{"formula": "WRuGe₂ (tungsten ruthenium germanide)", "sg": "Fm3̄m", "case": "(110)-oriented surface, 8.6 Å thin film", "xc": "HSEsol+SOC", "DOS near E_F (about ±0.2 eV) [states/eV per atom]": 0.536}
{"formula": "Ca₄FeO₅ (calcium iron oxide)", "sg": "I4/m", "case": "(100)-oriented surface, 11.0 Å thin film", "xc": "PBEsol", "DOS near E_F (about ±0.2 eV) [states/eV per atom]": 0.380, "spin polarization near E_F [%]": -99.99, "highest spin moment of any atom [μB]": 3.467}
{"formula": "Zn₅MgSTe₄Se", "sg": "Pm", "xc": "SevenNet-l3i5+D3(BJ) (machine-learned potential)", "cell volume per atom [Å3/atom]": 26.4}
{"formula": "BaNbNiAs₂ (barium niobium nickel arsenide)", "sg": "I4̄m2", "case": "Sb_As center, 1/10 substitution", "xc": "PET-OMat-S (machine-learned potential)", "ΔE_sub [eV]": 0.86}
{"formula": "L12 Ir₃Ti", "sg": "Pm3̄m", "case": "(111)-oriented surface, 6.6 Å thin film", "xc": "LDA", "DOS near E_F (about ±0.2 eV) [states/eV per atom]": 1.175}
{"formula": "MgPb₂S₃ (magnesium lead sulfide)", "sg": "P3̄m1", "case": "(101̄0)-oriented surface, 13.8 Å thin film", "xc": "PET-MAD-S 1.6 (machine-learned potential)", "surface energy σ [J/m^2]": 0.46}
{"formula": "LiLa2FeO6", "sg": "R-3", "case": "neutral Fe vacancy, 40-atom cell", "xc": "r2SCAN+rVV10", "remark": "not the ground state", "net spin magnetization integrated over the cell [μB]": 14, "highest spin moment of any atom [μB]": 2.448}
{"formula": "Be₂CuGaS₄ (beryllium copper gallium sulfide)", "sg": "I4̄2m", "case": "Sn_Ga center, 1/4 substitution", "xc": "HSE06", "theoretical largest energy gap near the Fermi level [eV]": 1.540, "theoretical occupied-unoccupied gap [eV]": 0.000}